PW91 predicts that D022 tantalum trialuminide (space group #139) has a theoretical bandgap energy of 0.00 eV. In the lab, it shows a band gap of 0 eV (metallic, no gap).